Simulation summary

Within DFT-r2SCAN, an O atom (bonded to 3 In and 1 Zn; 3.05 Å from the defect) at an O vacancy holding one H (charge +1; as H on metal; the missing O was bonded to 2 In and 2 Zn; nearest metals Zn at 1.7 Å, Zn at 2.0 Å, In at 2.1 Å, In at 3.0 Å and In at 3.5 Å) in amorphous InGaZnO4 (cooled at 270 K/ps) (remark: not checked against measurements; a learned potential made the glass; without the cell's charged background, about 0.2 eV higher per unit of positive charge; with the core hole its sign may differ) is found to have an initial-state O 1s binding-energy shift (relative to its element's mean in the defect-free film) of 0.15 eV and an initial-state O 1s binding-energy shift (relative to the same atom without the defect) of -0.02 eV.